First-principles data

| compound | space group | theory | result | measured |
|---|---|---|---|---|
| K₂ScH₄ | I4/mmm, tetragonal | DFT-r2SCAN | density 1.81 g/cm³; energy above competing phases 149 meV/atom; states at Fermi level 0.40 per eV per atom | - |
| Li5Cr3O8 | F222 | r2SCAN+U | density 3.95 g/cm³; states at Fermi level 0.206 per eV per atom | - |
| LiCu₂O₂ | Cmmm, orthorhombic | DFT-r2SCAN | density 5.70 g/cm³; energy above competing phases 25 meV/atom; cohesive energy 4.09 eV/atom; states at Fermi level 0.32 per eV per atom | - |
| cubic perovskite KMnF₃ | - | r2SCAN+U | density 3.39 g/cm³; energy above competing phases -21 meV/atom | density 3.42 g/cm³ (perovskite) |
| tetragonal antiperovskite Li₂(OH)Cl | - | r2SCAN+D4 | density 1.94 g/cm³; energy above competing phases 7 meV/atom | - |
| Cs₅LiS₃ | Pm, monoclinic | DFT-r2SCAN | density 3.88 g/cm³; cohesive energy 2.74 eV/atom | - |
| CaPtHg₂ | Cmcm, orthorhombic | DFT-r2SCAN | density 11.83 g/cm³; energy above competing phases 20 meV/atom; cohesive energy 2.76 eV/atom; states at Fermi level 0.41 per eV per atom | - |
| Ag₂BaO₂ | I4₁/amd, tetragonal | DFT-PBE | density 6.63 g/cm³; energy above competing phases 6 meV/atom; cohesive energy 3.78 eV/atom | - |
| KY5Ag4O10 | P-3m1 | DFT-r2SCAN | density 5.45 g/cm³; energy above competing phases 2 meV/atom; cohesive energy 5.65 eV/atom | - |
| Ra₂GdWO₆ | Cmc2₁, orthorhombic | r2SCAN+U | density 9.16 g/cm³; energy above competing phases 45 meV/atom | - |
| Nd₆O₈(O₂) | C2/m, monoclinic | DFT-r2SCAN | density 6.94 g/cm³; energy above competing phases 24 meV/atom | - |
| EuAl2H8 | C2/m | DFT-r2SCAN | density 2.64 g/cm³; energy above competing phases 63 meV/atom; cohesive energy 2.77 eV/atom; states at Fermi level 0.02 per eV per atom | - |